## zinc-blende Si<sub>0.5</sub>Ge<sub>0.5</sub>, Pd<sub>Si</sub> center, an ordered alloy, charge +1, spin 1/2, about C3v symmetry, nucleus: Pd with 4 Ge at 2.43 to 2.45 Å, part of the defect, 2.43 Å from the atom with the most spin
HSE06 results
remark: transition-metal guests' couplings missed their lab check; sensitive to the k-mesh; rough, as it's sensitive to the k-mesh; the orbital term is left out, and may be large
¹⁰⁵Pd isotropic hyperfine coupling constant A<sub>iso</sub>: 3.11 MHz
b(¹⁰⁵Pd) [A∥ = a + 2b]: -22.1 MHz